Crystal  Symmetry  Functional  Remark  Highest zone-center phonon [cm-1]
Zr4CN  Cmmm  PBEsol  without LO-TO splitting  595